DFT results

| Compound | Symmetry | Method | Alloy formation enthalpy from the I$\bar{4}$2m parent compounds AgCu$_{2}$AsS$_{4}$ and AgCu$_{2}$AsSe$_{4}$ [meV per atom] |
|---|---|---|---|
| AgCu$_{2}$AsSe$_{2}$S$_{2}$ | Fmm2, orthorhombic | PBEsol | 5.482 |